First-principles data

| formula | symmetry | system | method | remark | classical capture barrier from the configuration-coordinate curves (hole capture at charge -1) [eV] | Marcus capture barrier (hole capture at charge -1) [eV] |
|---|---|---|---|---|---|---|
| monoclinic hafnia | P2₁/c, no. 14 | nitrogen replacing oxygen (NO), 4-coordinate O site, mean O–Hf bond length 2.20 Å, spin-only moments 1 μB (charge 0) and 0 μB (charge -1), charge 0 in a higher-lying local minimum | HISS | one charge is never the lowest (negative U); the host also self-traps holes; such barriers missed their lab check, and real ones can be far lower | 0.18 | 0.10 |